We ran B2GP-PLYP-D3(BJ)//ωB97X-D3(BJ) on the ionizing collision of an electron with a free WH₂F molecule producing WH₂ + F⁺ + 2e (remark: not checked against measurements) and found that its thermochemical threshold Eth(0 K) is 23.22 eV.